DFT results

Q: What does SevenNet-l3i5 (machine-learned potential) give for Ga2Se3 [I41md]?
A: The formation enthalpy is -0.58 eV per atom.
In the lab, Ga2Se3 (phase not stated) shows a formation enthalpy of -405.85 kJ/mol (298 K).

Task: estimate the BEEF-vdW result for AgBr3 [R-3m].
Answer: formation enthalpy -0.37 eV per atom